Calculations on a neutral tin vacancy (site 2 of 2) in CGeSiSn in Pm (32 atoms/cell) with HISS (remark: doubtful: the run may have ended in a false, metastable or unconverged electronic or spin state) yield a D(E) averaged from about 0.4 eV below to about 0.4 eV above E$_{F}$ of 0.186 states/eV per atom.
Calculations on a neutral arsenic vacancy in AsScSeY in R3m (28 atoms/cell) with r2SCAN yield a D(E) averaged from about 0.4 eV below to about 0.4 eV above E$_{F}$ of 0.514 states/eV per atom.
With PBEsol, we obtain for a neutral scandium vacancy (12-fold site) in CuSc$_{4}$Zr in P4/mmm (24 atoms/cell) a D(E) averaged from about 0.4 eV below to about 0.4 eV above E$_{F}$ of 1.369 states/eV per atom.
Calculations on a substitutional palladium impurity at the gold site (next to 3 Au) in Au$_{3}$Ba$_{2}$Ge in Pmm2 (dopant: Pd, 16.7%) with r2SCAN yield a D(E) averaged from about 0.4 eV below to about 0.4 eV above E$_{F}$ of 0.490 states/eV per atom.
Calculations on a neutral interstitial nitrogen atom in Al$_{4}$TaTi in Cmcm (36 atoms/cell) with r2SCAN yield a D(E) averaged from about 0.4 eV below to about 0.4 eV above E$_{F}$ of 0.424 states/eV per atom.
Calculations on a neutral Sn-on-Ca antisite (next to 2 In, 3 Ir and 8 Sn) in Ca2Ir2InSn3 in Cm (32-atom cell) with HSE06 yield a D(E) averaged from about 0.4 eV below to about 0.4 eV above E$_{F}$ of 0.301 states/eV per atom.
Calculations on W3GaAl3Ge2 in C2 with N12 yield a D(E) averaged from about 0.4 eV below to about 0.4 eV above E$_{F}$ of 0.359 states/eV per atom.
Calculations on B$_{2}$CV$_{6}$ in R$\bar{3}$ with HSE06 yield a D(E) averaged from about 0.4 eV below to about 0.4 eV above E$_{F}$ of 0.509 states/eV per atom.
With r2SCAN, we obtain for Nb2CoIr in Pmn21 a D(E) averaged from about 0.4 eV below to about 0.4 eV above E$_{F}$ of 0.687 states/eV per atom.
With r2SCAN, we obtain for AlPt$_{2}$ in I4/mmm a D(E) averaged from about 0.4 eV below to about 0.4 eV above E$_{F}$ of 0.345 states/eV per atom.
Calculations on neutral tin on the niobium site (14-fold site) in Nb$_{4}$Sn$_{3}$ in I4/mmm (35 atoms/cell) with PBEsol yield a D(E) averaged from about 0.4 eV below to about 0.4 eV above E$_{F}$ of 0.545 states/eV per atom.
With HSE06+D3(BJ), we obtain for a neutral platinum vacancy (site 3 of 4) in Pt$_{4}$S$_{4}$Se$_{3}$Te in Pm (24 atoms/cell) a D(E) averaged from about 0.4 eV below to about 0.4 eV above E$_{F}$ of 0.137 states/eV per atom.
Calculations on La substituting for Y in Y2Rh3Ge in R-3m (1 in 8) with HSE12s yield a D(E) averaged from about 0.4 eV below to about 0.4 eV above E$_{F}$ of 0.397 states/eV per atom.
Calculations on a substitutional iodine impurity at the tellurium site in rock-salt indium monotelluride (1 out of 16) with r2SCAN yield a D(E) averaged from about 0.4 eV below to about 0.4 eV above E$_{F}$ of 0.450 states/eV per atom.
Calculations on P substituting for Ge (site 3 of 6) in SnSi3CGe3 in Pm (1 in 12) with BEEF-vdW yield a D(E) averaged from about 0.4 eV below to about 0.4 eV above E$_{F}$ of 0.112 states/eV per atom.
With AM05, we obtain for Cu$_{2}$LaNi$_{3}$ in P6/mmm a D(E) averaged from about 0.4 eV below to about 0.4 eV above E$_{F}$ of 0.722 states/eV per atom.